Simulation summary

At the r2SCAN+rVV10 level, GaAlN₂ (space group P3m1, trigonal) shows a calculated direct gap Eg,dir of 3.147 eV.

According to GGA-PBEsol, a sheet of HfSnZr₂O₈ has an electron affinity χ of 5.26 eV.